Calculated properties

Zn₂Mg₆Sr (P4/mmm)
functional: r²SCAN
bare Drude plasma energy: 6.44 eV
minimum unscreened ħω_p over polarizations: 6.20 eV
lowest plasmon energy ħω_pl: 10.83 eV
LSPR quality factor −ε′/ε″ (λ = 633 nm): 1.1
solar absorptance of an opaque sample: 19 %
VLT (10 nm film): 22 %

Tb4MgIr (F-43m)
functional: r²SCAN
bare Drude plasma energy: 1.55 eV
lowest plasmon energy ħω_pl: 12.65 eV
solar absorptance of an opaque sample: 41 %
VLT (10 nm film): 21 %
average interband ε₂ between 800 and 2500 nm: 42

Ga₂Zn₈Pt (C2/m)
functional: r²SCAN
bare Drude plasma energy: 6.03 eV
minimum unscreened ħω_p over polarizations: 4.77 eV
lowest plasmon energy ħω_pl: 13.03 eV
LSPR quality factor −ε′/ε″ (λ = 633 nm): 0.67
solar absorptance of an opaque sample: 24 %
VLT (10 nm film): 13 %

Zn₂RhMgSr (P4/mmm)
functional: r²SCAN
bare Drude plasma energy: 4.55 eV
lowest plasmon energy ħω_pl: 11.73 eV
solar absorptance of an opaque sample: 54 %
VLT (10 nm film): 38 %
spectral width of the hyperbolic regime: 0.00 eV
average interband ε₂ between 800 and 2500 nm: 6.6

Ga₂In₅Mg₅ (C2/m)
functional: r²SCAN
bare Drude plasma energy: 6.85 eV
minimum unscreened ħω_p over polarizations: 6.43 eV
lowest plasmon energy ħω_pl: 11.81 eV
LSPR quality factor −ε′/ε″ (λ = 633 nm): 1.8
solar absorptance of an opaque sample: 13 %
VLT (10 nm film): 14 %

Sc₂CaSe₃ (Immm)
functional: r²SCAN
bare Drude plasma energy: 4.33 eV
minimum unscreened ħω_p over polarizations: 3.79 eV
lowest plasmon energy ħω_pl: 2.03 eV
photon-energy span of the clear window above the plasmon: 0.00 eV
LSPR quality factor −ε′/ε″ (λ = 633 nm): 0.11
solar absorptance of an opaque sample: 53 %

SnCuAs₂ (I4̄2d)
functional: r²SCAN
bare Drude plasma energy: 4.20 eV
minimum unscreened ħω_p over polarizations: 4.14 eV
lowest plasmon energy ħω_pl: 15.48 eV
solar absorptance of an opaque sample: 54 %
VLT (10 nm film): 51 %
spectral width of the hyperbolic regime: 0.00 eV

ordered TiTa₀.₅Nb₀.₅ (P4/mmm)
functional: r²SCAN
bare Drude plasma energy: 5.29 eV
minimum unscreened ħω_p over polarizations: 5.22 eV
lowest plasmon energy ħω_pl: 10.56 eV
LSPR quality factor −ε′/ε″ (λ = 633 nm): 0.26
solar absorptance of an opaque sample: 37 %
VLT (10 nm film): 34 %

Al₄Pd₂YCa (Amm2)
functional: r²SCAN
bare Drude plasma energy: 4.23 eV
minimum unscreened ħω_p over polarizations: 3.82 eV
lowest plasmon energy ħω_pl: 14.26 eV
LSPR quality factor −ε′/ε″ (λ = 633 nm): 0.13
solar absorptance of an opaque sample: 41 %
VLT (10 nm film): 28 %

ScPtSr₂O₆ (Fm3̄m)
functional: r²SCAN
bare Drude plasma energy: 2.12 eV
lowest plasmon energy ħω_pl: 1.03 eV
photon-energy span of the clear window above the plasmon: 2.61 eV
solar absorptance of an opaque sample: 81 %
VLT (10 nm film): 89 %
average interband ε₂ between 800 and 2500 nm: 0.31

GaZnCuCo (P4mm)
functional: r²SCAN
bare Drude plasma energy: 5.24 eV
lowest plasmon energy ħω_pl: 15.03 eV
LSPR quality factor −ε′/ε″ (λ = 633 nm): 0.32
solar absorptance of an opaque sample: 40 %
VLT (10 nm film): 31 %
average interband ε₂ between 800 and 2500 nm: 26

D022 Al₃Hf (I4/mmm)
functional: r²SCAN
bare Drude plasma energy: 5.01 eV
minimum unscreened ħω_p over polarizations: 4.74 eV
lowest plasmon energy ħω_pl: 16.67 eV
solar absorptance of an opaque sample: 47 %
VLT (10 nm film): 16 %
spectral width of the hyperbolic regime: 0.00 eV

La₂O (P4/mmm)
functional: r²SCAN
bare Drude plasma energy: 5.30 eV
minimum unscreened ħω_p over polarizations: 5.23 eV
lowest plasmon energy ħω_pl: 12.20 eV
LSPR quality factor −ε′/ε″ (λ = 633 nm): 1.1
solar absorptance of an opaque sample: 28 %
VLT (10 nm film): 35 %

ordered Ta₀.₂₅Nb₀.₇₅W₀.₅Mo₁.₅ (Immm)
functional: r²SCAN
bare Drude plasma energy: 6.80 eV
minimum unscreened ħω_p over polarizations: 6.40 eV
lowest plasmon energy ħω_pl: 11.01 eV
LSPR quality factor −ε′/ε″ (λ = 633 nm): 0.11
solar absorptance of an opaque sample: 33 %
VLT (10 nm film): 15 %

Al₅CrZr (P4/mmm)
functional: r²SCAN
bare Drude plasma energy: 5.02 eV
minimum unscreened ħω_p over polarizations: 4.77 eV
lowest plasmon energy ħω_pl: 16.51 eV
solar absorptance of an opaque sample: 45 %
VLT (10 nm film): 27 %
spectral width of the hyperbolic regime: 0.00 eV

Sc₅CN₄ (I4/m)
functional: r²SCAN
bare Drude plasma energy: 3.36 eV
minimum unscreened ħω_p over polarizations: 2.74 eV
lowest plasmon energy ħω_pl: 12.77 eV
solar absorptance of an opaque sample: 63 %
VLT (10 nm film): 54 %
spectral width of the hyperbolic regime: 0.03 eV